{"compound": "Ti2SiGe3", "space_group": "P3m1", "system": "on the lattice of Sn2SiGe3", "method": "DFT-r2SCAN", "avg. NN distance rNN [Å]": 2.555, "average Ti-site bond length (4 nearest neighbors) [Å]": 2.585}
{"compound": "Ti2AgIn", "space_group": "P4mm", "system": "-1% uniaxial strain along [100]", "method": "DFT (LDA)", "near-Fermi-level density of states (DOS, window half-width ≈ 0.2 eV) [states/eV per atom]": 0.965, "mean Fermi velocity ⟨vF⟩ [10⁵ m/s]": 2.688, "total energy per atom referenced to zero strain [meV atom⁻¹]": -1.055, "uniaxial stress (tension positive) [GPa]": 1.553}
{"compound": "Cu6AlGe", "space_group": "Pmm2", "system": "+2% biaxial strain in the (100) plane", "method": "DFT-PBEsol", "lattice parameter a [Å]": 4.100, "b-axis lattice constant [Å]": 5.274, "unit-cell parameter c [Å]": 4.581, "mass density [g/cc]": 8.063, "avg. NN distance rNN [Å]": 2.547, "minimum distance from Cu to its nearest neighbors [Å]": 2.541}
{"compound": "PtCuAl", "space_group": "P3m1", "system": "on the lattice of NiCuAl", "method": "DFT-PBEsol", "avg. NN distance rNN [Å]": 2.446, "average Pt-site bond length (12 nearest neighbors) [Å]": 2.602}